First-principles data

crystal, symmetry, case, method, remark, result
dinickel silicide, "Pnma, no. 62", "H hopping between interstitial positions, excluding tunneling effects, slowest principal axis of D, parallel to [100]", r²SCAN+rVV10 + harmonic transition-state theory on rescaled r²SCAN geometries and vibrations, not checked against measurements; reaching this path from the most stable site may cost more, log10 of the diffusivity in m²/s (100 °C) -13.4; log10 of the diffusivity in m²/s (400 °C) -10.1; log10 of the diffusivity in m²/s (800 °C) -8.7; activation energy of diffusion (Arrhenius slope at 400 °C) 0.54 eV; log10 of the diffusion prefactor D0 in m²/s (400 °C) -6.1
single O atom inserted into amorphous Ir45Ta55, -, "averaged over cells, tunneling neglected", PBEsol + harmonic transition-state theory on rescaled r²SCAN geometries and vibrations, "not checked against measurements; a site's energy may be too low, if the glass itself settled; for H in metallic glasses such barriers are mostly above the measured ones; a learned potential made the glass; may be off by several orders of magnitude", log10 of the diffusivity in m²/s (25 °C) -40.3; log10 of the diffusivity in m²/s (100 °C) -33.5; log10 of the diffusivity in m²/s (400 °C) -21.5
trinickel aluminide, "Pm-3m, no. 221", F hopping between interstitial positions, r²SCAN + harmonic transition-state theory, "not checked against measurements; run without spin, though r2SCAN would give the crystal moments; most of the impurity would be trapped at vacancies, so a measured diffusivity would be lower", log10 of the diffusivity in m²/s (100 °C) -13.0; log10 of the diffusivity in m²/s (400 °C) -10.1; log10 of the diffusivity in m²/s (800 °C) -8.8; activation energy of diffusion (Arrhenius slope at 400 °C) 0.48 eV; log10 of the diffusion prefactor D0 in m²/s (400 °C) -6.5
an extra Cl atom in amorphous Ti42Si8N50, -, "mean over cells, no tunneling", RPBE + harmonic transition-state theory on rescaled r²SCAN geometries and vibrations, "not checked against measurements; a most stable site has a host atom moved to another place, and a lower one may have been missed; the glass itself settled at a site, which makes this unsure; a site's energy may be too low, if the glass itself settled; the glass itself settled at a saddle, which makes this unsure; mostly host atoms move at a saddle, so the prefactor is poor; for H in metallic glasses such barriers are mostly above the measured ones; a learned potential made the glass; may be off by several orders of magnitude", log10 of the diffusivity in m²/s (25 °C) -64.2; log10 of the diffusivity in m²/s (100 °C) -52.7; log10 of the diffusivity in m²/s (400 °C) -32.3
Ta2N, P-31m, "Cl migration by the interstitial mechanism, at rest Cl takes a site of N and pushes that atom out, in the slowest direction, along [001]", r²SCAN+rVV10 + harmonic transition-state theory on rescaled r²SCAN geometries and vibrations, "not checked against measurements; the lowest interstitial has a host atom off its site, which may take a high barrier to reach; the small cell strains the saddle, raising its energy; most of the impurity would be trapped at vacancies, so a measured diffusivity would be lower; reaching this path from the most stable site may cost more", log10 of the diffusivity in m²/s (100 °C) -33.6; log10 of the diffusivity in m²/s (400 °C) -21.6; log10 of the diffusivity in m²/s (800 °C) -16.0; activation energy of diffusion (Arrhenius slope at 400 °C) 2.00 eV; log10 of the diffusion prefactor D0 in m²/s (400 °C) -6.6
Al3Sc, Pm-3m, C migration by the interstitial mechanism, PBEsol + harmonic transition-state theory on rescaled r²SCAN geometries and vibrations, not checked against measurements, log10 of the diffusivity in m²/s (100 °C) -31.1; log10 of the diffusivity in m²/s (400 °C) -19.6; log10 of the diffusivity in m²/s (800 °C) -14.4; activation energy of diffusion (Arrhenius slope at 400 °C) 1.89 eV; log10 of the diffusion prefactor D0 in m²/s (400 °C) -5.5
single O atom inserted into amorphous Ta4N, -, "averaged over cells, tunneling neglected", r²SCAN + harmonic transition-state theory, "not checked against measurements; a most stable site has a host atom moved to another place, and a lower one may have been missed; for H in metallic glasses such barriers are mostly above the measured ones; a learned potential made the glass; may be off by several orders of magnitude", log10 of the diffusivity in m²/s (25 °C) -41.3; log10 of the diffusivity in m²/s (100 °C) -34.3; log10 of the diffusivity in m²/s (400 °C) -22.0
an extra N atom in amorphous Ti42Si8N50, -, "mean over cells, no tunneling", RPBE + harmonic transition-state theory on rescaled r²SCAN geometries and vibrations, "not checked against measurements; the glass itself settled at a site, which makes this unsure; a most stable site has a host atom moved to another place, and a lower one may have been missed; exchange with the host's own atoms wasn't searched, and may be easier; for H in metallic glasses such barriers are mostly above the measured ones; a learned potential made the glass; may be off by several orders of magnitude", log10 of the diffusivity in m²/s (25 °C) -58.3; log10 of the diffusivity in m²/s (100 °C) -47.9; log10 of the diffusivity in m²/s (400 °C) -29.5